DFT results

r2SCAN meta-GGA run on Sc2PtGe in P21/m, species: CH4 H2 finished: exothermicity of the CH4 uptake reaction = 1.37 eV per molecule, first-step CH4 uptake by mass = 1.5 %, exothermicity of the H2 uptake reaction = 1.13 eV per molecule, first-step H2 uptake by mass = 0.56 %